Computed values

With r²SCAN, we obtain for MnCoPtSi (F-43m) an energy of formation of -0.5 eV per atom.
Calculations on Si3B2N6 (R-3c) with r²SCAN yield an energy of formation of -0.7 eV per atom.
Calculations on Mn2Na3P3 (Pmma) with r²SCAN yield an energy of formation of -0.5 eV per atom.
With r²SCAN, we obtain for Co2B (P6_222) an energy of formation of -0.2 eV per atom.
Calculations on Fe3NS2 (I-4m2) with r²SCAN yield an energy of formation of -0.3 eV per atom.
With HSE06, we obtain for Tc2SnSrO6 (R3) an energy of formation of -1.8 eV per atom.
Calculations on FeCsSe2 (C2/c) with r²SCAN yield an energy of formation of -1.0 eV per atom.
With r2SCAN+rVV10, we obtain for LaHfO6As (Pbcn) an energy of formation of -3.0 eV per atom.
With r2SCAN+rVV10, we obtain for Hf2Si3Bi2 (Pm) an energy of formation of -0.4 eV per atom.
With r²SCAN, we obtain for GaAgAu2 (P-4m2) an energy of formation of -0.1 eV per atom.
With r²SCAN, we obtain for AlGaO3 (P6_3/mmc) an energy of formation of -2.6 eV per atom.
Calculations on OsB (P-6m2) with r²SCAN yield an energy of formation of -0.3 eV per atom.